Computed values

[DFT-PBE] ordered K₀.₅Li₀.₅HTe [No. 6], uniaxial strain ε = -0.8% along [001]: electron band mass = 0.54 m0
[PBE+D3(BJ)] SbSeS [No. 12]: electron band mass = 0.25 m0
[DFT-PBEsol] InScAl₂O₆ [No. 121], in the YScAl₂O₆ lattice: electron band mass = 0.50 m0
[WC] SrS₂ [No. 139]: electron band mass = 0.80 m0
[DFT-PBE] ferroelectric LiNbO₃ (remark: doubtful): electron band mass = 1.14 m0
[DFT-r2SCAN] YSc₃InN₅ [No. 44]: electron band mass = 0.34 m0
[LDA (VWN)] ZrSiC2 [P63mc]: electron band mass = 0.48 m0
[DFT-r2SCAN] ordered Ge₀.₇₅Si₀.₂₅O₂ [No. 65]: electron band mass = 0.31 m0